Calculated properties

At the HSE level, ordered Hg0.25Cd0.75Se0.25Te0.75 (P3m1, trigonal) shows a calculated electronic band gap of 0.73 eV.
At the rMS-RPBEl level, In2Co2Ge (P-3m1, trigonal) shows a calculated electronic band gap of 0.00 eV.
At the TPSS level, Mo2TaTi (F-43m, cubic) shows a calculated electronic band gap of 0.00 eV.
At the HSE level, HfMgN2 (R-3m, rhombohedral) (on the lattice of MgTiN2) shows a calculated electronic band gap of 1.70 eV.